1. low-density SiO2 glass, one HCl molecule, at the bottleneck of one simulation cell, within a ring of 9 Si and 9 O, centered 2.72 Å from the nearest atom of the unperturbed glass, shortest contact H···O 2.71 Å: PBE0-D3(BJ) on r²SCAN+rVV10 geometries (remark: not checked against measurements; the glass is a bond-switching model; the top is approximate, as no saddle converged) barrier to permeation (highest point of the easiest path through the glass, relative to the free gas) -0.09 eV, barrier to diffusion (highest point of the easiest path through the glass, relative to the lowest site) 0.30 eV
2. Si27C18O45H54 model of organosilicate glass (SiCOH) with a methyl-to-silicon ratio of 2:3, one NO molecule: rev-vdW-DF2 on r²SCAN+rVV10 geometries (remark: not checked against measurements; the glass is a bond-switching model; the search can miss sites where the gas takes an electron or reacts; in some cells one of the path's saddles is unconfirmed, so the barrier may be too low, or the top is approximate, as no saddle converged, or what the saddle joins is unconfirmed) barrier to permeation (highest point of the easiest path through the glass, relative to the free gas, median over 5 cells) 0.16 eV